Calculated properties

[r²SCAN] monoclinic InO₆Sr₂Ta in C2/m (remark: without LO-TO splitting): highest zone-center phonon = 823 cm-1
[r²SCAN] monoclinic Al₉BO₁₉Si₂ in Cm (remark: without LO-TO splitting): highest zone-center phonon = 1359 cm-1
[r²SCAN] monoclinic O₄PSm in P2₁/c (remark: without LO-TO splitting): highest zone-center phonon = 1103 cm-1
[r²SCAN] tetragonal Ba₃Ca₂Mo₂O₁₂Sr in P4̄m2 (remark: has imaginary modes; without LO-TO splitting): highest zone-center phonon = 823 cm-1